DFT results

As measured, Ga2Se3 (Cc) has a band gap of 1.98 eV (β, 300 K, electrical). HSEsol gives monoclinic Ga2Se3 a calculated lowest direct bandgap of 1.999 eV.

SevenNet-0 (machine-learned potential) gives Cd2Hg2Se3S (Pm) an enthalpy of formation of -0.40 eV per atom.

MACE-MPA-0 (machine-learned potential) gives Li3VSe4 (Imm2) an enthalpy of formation of -0.82 eV per atom.

PBEsol+DMFT predicts that Na2Nb2Se3O (P3m1) has a largest local d moment surviving at long times in the paramagnet of 0.074 μB and a largest unscreened (instantaneous) d-shell local moment of 1.683 μB.